Calculated properties

[HSE06 ΔSCF on r²SCAN+rVV10 geometries] bare Ge(100), with buckled dimers (p(2×2)), C atom (in C6H18HfN3; bonded to 3 H and N; C-N 1.45 Å; one of 2 alike) of the adsorbed product of the step Hf(NMe2)3* → Hf(NMe2)2* + NMe2* (earlier: Hf(NMe2)4 dissociates at its bond to NMe2), coverage 0.78 per nm² (remark: not checked against measurements; the product may have lower forms): core-level C 1s binding-energy shift (relative to C bonded to 3 H and N in gaseous Hf(NMe2)4, a mean over 8 such atoms) = -0.50 eV
[RPBE ΔSCF on r²SCAN+rVV10 geometries] bare Al(111), C atom (in C3H9Pt; bonded to 3 H and Pt; C-Pt 2.13 Å; one of 2 alike) of reacted Pt(MeCp)Me3 (split into C3H9Pt (on Al) and C6H7 (on Al)), coverage 0.91 per nm² (remark: not checked against measurements; other products may be lower): core-level C 1s binding-energy shift (relative to C bonded to 3 H and Pt in gaseous Pt(MeCp)Me3, after adding the adsorbate-free surface's work function) = -1.80 eV
[PBEsol ΔSCF on r²SCAN+rVV10 geometries] AlN (10-10) face with all top aluminum sites singly occupied by NH2 and all top nitrogen sites singly occupied by hydrogen, C atom (in C3H10AlN2O; bonded to 3 H and C; one of 2 alike) of the adsorbed product of the step N-AlMe(OiPr)* + N2H4 → N-Al(OiPr)(NHNH2)* + CH4 (earlier: AlMe2(OiPr) monomer binds at N-H and loses Me as CH4), θ = 1.08 nm⁻² (remark: not checked against measurements; the product may have lower forms): core-level C 1s binding-energy shift (relative to C bonded to 3 H and C in gaseous AlMe2(OiPr)) = -1.05 eV
[PBEsol ΔSCF on r²SCAN+rVV10 geometries] adsorbate-free Ir (111) facet, C atom (in C2H5; bonded to 3 H and C; one of 2 alike) of reacted GaEt3 (split into C2H5Ga (on Ir) and 2 × C2H5 (on Ir)), θ = 0.98 nm⁻² (remark: not checked against measurements; other products may be lower): core-level C 1s binding-energy shift (relative to C bonded to 3 H and C in gaseous GaEt3, after adding the adsorbate-free surface's work function) = -1.03 eV
[RPBE ΔSCF on r²SCAN+rVV10 geometries] adsorbate-free Ru (0001) facet, C atom (bonded to 3 H and O) of intact adsorbed Hf(MeCp)2Me(OMe), θ = 0.63 nm⁻² (remark: not checked against measurements; partly dissociated, with a bond stretched by over 18%; at best metastable, as a reacted form is lower): core-level C 1s binding-energy shift (relative to C bonded to 3 H and O in gaseous Hf(MeCp)2Me(OMe), after adding the adsorbate-free surface's work function) = -0.81 eV
[r²SCAN ΔSCF on r²SCAN+rVV10 geometries] pristine (10-10) facet of β-phase Si3N4, C atom (bonded to 2 H, C and Zn; C-C 1.52 Å, C-Zn 2.07 Å) of intact adsorbed ZnEt2, θ = 0.76 nm⁻² (remark: not checked against measurements; at best metastable, as a reacted form is lower): core-level C 1s binding-energy shift (relative to C bonded to 2 H, C and Zn in gaseous ZnEt2) = -0.04 eV, initial-state part of the C 1s shift (relative to C bonded to 2 H, C and Zn in gaseous ZnEt2) = 1.78 eV, final-state (screening) part of the C 1s shift (relative to C bonded to 2 H, C and Zn in gaseous ZnEt2) = -1.82 eV
[PBEsol ΔSCF on r²SCAN+rVV10 geometries] Si(111) surface with each topmost Si atom capped by one CH3, C atom (in C2H4; bonded to 2 H and C, and to Si of the surface) of reacted C2H4 (turned into C3H7 (with CH3 from the slab, on Si)), θ = 0.87 nm⁻² (remark: not checked against measurements; other products may be lower): core-level C 1s binding-energy shift (relative to C bonded to 2 H and C in gaseous C2H4) = -2.85 eV
[HSE06 ΔSCF] nitrided SiO2 on the polar faces of 4H-SiC, C atom (bonded to 1 O at 1.43 Å and 3 Si at 1.91 to 1.95 Å; 3.1 Å from the defect's centre; 0.8 Å into the 4H-SiC from the interface at the C face (000-1) of 4H-SiC) at interstitial H (charge +1; 0.1 Å into the amorphous SiO2 from the interface at the C face (000-1) of 4H-SiC) in a stack (remark: atoms' shifts narrowly missed their lab check; one small model of the interface): core-level C 1s binding-energy shift (relative to the same atom without the defect) = 0.59 eV
[PBEsol ΔSCF on r²SCAN+rVV10 geometries] α-cristobalite SiO2(101) with 4.9 single silanols per nm², C atom (in C6H16NSi; bonded to 2 H, N and C; one of 2 alike) of the adsorbed product of the step O-H* + SiMe3(NEt2) → O-SiMe2(NEt2)* + CH4, coverage 0.61 per nm² (remark: not checked against measurements; the product may have lower forms): core-level C 1s binding-energy shift (relative to C bonded to 2 H, N and C in gaseous SiMe3(NEt2)) = 0.00 eV
[r²SCAN ΔSCF] 4H-carborundum, Ge at the Si position neighboring Be at the Si position, 4H polytype, charge -2, on the Si site with 4 C at 1.89 to 1.90 Å, atom: C with 2 Si at 1.83 Å, 1 Be at 1.87 Å and 1 Ge at 1.91 Å, 1.9 Å from the defect (remark: such values missed their lab check): core-level C 1s binding-energy shift (relative to the same site in the perfect crystal) = -1.68 eV, core-level C 1s binding-energy shift (relative to the mean over C's sites in the perfect crystal) = -1.65 eV, initial-state part of the C 1s shift (relative to the same site in the perfect crystal) = -1.58 eV, final-state (screening) part of the C 1s shift (relative to the same site in the perfect crystal) = -0.10 eV
[RPBE ΔSCF on r²SCAN+rVV10 geometries] adsorbate-free Mo (110) facet, C atom (bonded to 3 H and O) of intact adsorbed Hf(MeCp)2Me(OMe), θ = 0.65 nm⁻² (remark: not checked against measurements; partly dissociated, with a bond stretched by over 18%; at best metastable, as a reacted form is lower): core-level C 1s binding-energy shift (relative to C bonded to 3 H and O in gaseous Hf(MeCp)2Me(OMe), after adding the adsorbate-free surface's work function) = -0.78 eV
[PBEsol ΔSCF on r²SCAN+rVV10 geometries] bare monoclinic HfO2(-111), C atom (in C3H9OSi; bonded to 3 H and Si; C-Si 1.86 Å; one of 2 alike) of reacted SiMe3(OH) (split into C3H9OSi (on Hf) and H (on O)), coverage 0.76 per nm² (remark: not checked against measurements; other products may be lower): core-level C 1s binding-energy shift (relative to C bonded to 3 H and Si in gaseous SiMe3(OH)) = -0.94 eV